Simulation summary

A neutral Pd interstitial in LaPd6Bi [P4/mmm] (32-atom cell, from the pure elements) was studied in PET-OMAD-S (machine-learned potential), where its formation energy equals 1.6 eV. Within optPBE-vdW, Ti₃SnO [Cmcm] (remark: doubtful: it includes the strain energy of another functional's geometry) is found to have a formation energy of -1.3 eV per atom. Within TM, the MgHfAs₂ (101̄0) surface [R3̄m] (5.5 Å film) (remark: doubtful: it includes the strain energy of another functional's geometry) is found to have a surface energy of 1.2 J/m². Within DFT (r2SCAN), the CoNiAl₆ (112̄0) surface [R3m] (5.5 Å film) is found to have a surface energy of 1.2 J/m². Hf₃VS₈ [P2/m] was studied in rVV10, where its density of states within about 0.4 eV of the Fermi level equals 0.301 states/eV per atom, its spin polarisation near the Fermi level equals 76.39 % and its largest spin moment on one atom equals 1.087 μB. A neutral Se vacancy (3-fold site) in Pd₅Se₈ [I4̄m2] (26-atom cell) was studied in r2SCAN+SOC, where its density of states within about 0.4 eV of the Fermi level equals 0.423 states/eV per atom. Y₈Au₄MgInGa₂ [P2/m] was studied in DFT (r2SCAN) (remark: doubtful: it includes the strain energy of another functional's geometry), where its formation energy equals -0.7 eV per atom. Within DFT (r2SCAN), As at the Sn position (2-fold site) in CaSn₂O₄ [Imma] (25% As) is found to have a computed gap between filled and empty levels of 0.945 eV. Within DFT (r2SCAN), Cu₂TlAlS₄ [I4̄] is found to have a bulk modulus of 74 GPa. A neutral Ba interstitial in Ba2Ga3Al [Fmmm] (24-atom cell) was studied in MS1, where its density of states within about 0.4 eV of the Fermi level equals 0.507 states/eV per atom. Within r2SCAN+SOC, a neutral Mo vacancy in V5Mo [P-3m1] (36-atom cell) is found to have a density of states within about 0.4 eV of the Fermi level of 1.385 states/eV per atom. the LiUN₂ (001) surface [I4₁/amd] (11.0 Å film) was studied in DFT (LDA) (remark: doubtful: it includes the strain energy of another functional's geometry), where its surface energy equals 1.0 J/m². Within DFT-PBEsol, the Ba₂AuSe (001) surface [Pmmn] (9.4 Å film) is found to have a mean distance to the nearest neighbour of 3.193 Å, a distance between the film's outermost nuclei of 6.975 Å and a shortest distance between two atoms of 3.165 Å. Ge at the P position (site 2 of 2) in lithium titanium pyrophosphate [P2₁] (1 in 8) was studied in DFT (r2SCAN), where its net spin moment of the cell equals 3 μB and its largest spin moment on one atom equals 0.720 μB. Within DFT-PBEsol, Mn at the Al position in B2 cobalt aluminide [Pm3̄m] (3.12% Mn) is found to have a density of states within about 0.4 eV of the Fermi level of 0.492 states/eV per atom, a spin polarisation near the Fermi level of 9.36 %, a net spin moment of the cell of 4.98 μB and a largest spin moment on one atom of 2.964 μB. Within SevenNet-l3i5+D3(BJ) (machine-learned potential), BeSiSb₂ [I4̄2d] is found to have a shear modulus (Hill average) of 28.82 GPa, a Young's modulus (Hill average) of 77.01 GPa, an elastic constant C11 of 102.8 GPa, an elastic constant C12 of 66.98 GPa, an elastic constant C13 of 65.50 GPa and an elastic constant C33 of 103.7 GPa. Zn at the Pt position (site 4 of 5) in Pt₅Cu₃ [P1] (1 in 15) was studied in PET-OMat-S (machine-learned potential), where its substitution energy equals -0.9 eV. Neutral Y on the Ga site (5-fold site) in YGa₆ [P4/nbm] (28-atom cell, Ga-rich) was studied in vdW-DF3-opt1 (remark: doubtful: it includes the strain energy of another functional's geometry), where its formation energy equals 3.5 eV. Within SG4, the BaIrGa₂ (101̄0) surface [P6₃/mmc] (7.4 Å film) is found to have a work function of 3.3 eV. A neutral Sn vacancy (next to 1 Ge and 3 Sn) in Sn₃Ge₃Si₂ [R3m] (32-atom cell) was studied in DFT-PBEsol, where its density of states within about 0.4 eV of the Fermi level equals 0.243 states/eV per atom. Within DFT (r2SCAN), Ta2Co5NiAl4 [I4/mmm] is found to have a density of states within about 0.4 eV of the Fermi level of 0.536 states/eV per atom and an energy of mixing from TaCo3Al2 and TaNi3Al2 in the P4/mmm structure of 3.070 meV/atom. A sheet of Na2PdCl6 was studied in hybrid DFT (HSE06), where its ionization potential equals 8.9 eV. Within DFT (r2SCAN), a neutral Tl vacancy in CsTlO₂ [R3̄m] (28-atom cell) is found to have a mean outward shift of the defect site's first shell of neighbours of 0.365 Å and a largest shift of a host atom of 0.406 Å. Within DFT (r2SCAN), a neutral S self-interstitial in Mg₃Zn₄S₂Se₅ [R3m] (42-atom cell, from the pure elements) is found to have a formation energy of 1.3 eV.